Q: What does HISS give for an arsenic-on-oxygen substitution (As_O) in monoclinic zirconia [P2₁/c] (on the O site with 3 Zr neighbours at a mean 2.09 Å, net spin 0 μB at charge +7 and 1 μB at charge +6) (remark: it has rearranged away from the named sites; one charge is never the lowest (negative U); an unsure charge correction; the carrier changes its orbital on the way; one vibration describes it poorly; the host also self-traps holes; such barriers missed their lab check, and real ones can be far lower)?
A: The classical capture barrier from the configuration-coordinate curves (hole capture at charge +6) is 0.07 eV and the Marcus capture barrier (hole capture at charge +6) is 0.06 eV.